Simulation summary

BH$_3$ adsorbed on (CH$_3$)$_3$CN-precovered Mo(110) with 1.7 (CH$_3$)$_3$CN per nm², supercell area of 1.75 nm² | r2SCAN+rVV10//rev-vdW-DF2 (remark: the same calculation in rev-vdW-DF2 missed its lab check on clean surfaces) | adsorption energy (negative if bound): -3.24 eV
indium(III) phosphide, missing indium atom, spin state with total moment 1 μB for defect charge -2 and 0 μB for defect charge -3 | r²SCAN (remark: this method missed its lab check) | transition level above valence band (-2/-3): 0.71 eV | transition level below conduction band (-2/-3): 0.32 eV
the gas-phase reaction ZnEt2(AsH3) → ZnEt2 + AsH3 | ωB97M-V//PBE0-D3(BJ) (remark: not checked against measurements; a ligand is only loosely held) | bond dissociation enthalpy at 298 K: 10.2 kJ/mol | Gibbs energy of reaction at 298 K and 1 bar: -24 kJ/mol | Gibbs energy of reaction at 500 K and 1 bar: -51 kJ/mol | Gibbs energy of reaction at 700 K and 1 bar: -78 kJ/mol
HBr adsorbed on bare monoclinic ZrO2(-111), coverage 0.75 per nm², reacted: split into Br (on Zr) and H (on O), 1 Br-H bond opened | ωB97M-V//r2SCAN+rVV10 (remark: not checked against measurements; other products may be lower) | reactive adsorption energy from the gas (negative if exothermic): -2.33 eV
gas-phase reaction ZnMeCl → ZnMe + Cl | a collision-limit estimate on PBE0-D3(BJ) (remark: not checked against measurements) | log10 of an upper bound on the high-pressure rate constant in s⁻¹ (200 °C): -33.0 | log10 of an upper bound on the high-pressure rate constant in s⁻¹ (300 °C): -24.3 | log10 of an upper bound on the high-pressure rate constant in s⁻¹ (400 °C): -18.2
low quartz (silicon dioxide), carbon on the silicon site neighboring hafnium on the silicon site, charge 0, C1 symmetry, local vibrational mode: the 3rd highest of 5, in a phonon gap | PBEsol at r2SCAN's lattice (remark: its lab check passed, but had no case like this; the structure may be metastable in r2SCAN) | harmonic wavenumber: 953 cm-1
Ru(0001), with a quarter layer of O in hcp hollows (2×2), surface Ru atom (bonded to 9 Ru, and to S of the adsorbate; 1.2 Å below the adsorbate-free surface's top heavy atom) beside intact adsorbed HexSH, coverage 0.99 per nm² | r2SCAN+rVV10 | shortest bond length Ru-Ru: 2.60 Å | longest bond length Ru-Ru: 2.72 Å | bond length Ru-S (to the adsorbate): 2.40 Å
elementary step CH$_3$CO* + * → CH$_2$CO* + H* on Rh(111) | r2SCAN+rVV10//rev-vdW-DF2 (remark: the same calculation in rev-vdW-DF2 missed its lab check; the slab's lower magnetic state isn't used) | activation barrier from the adsorbed reactant: 0.68 eV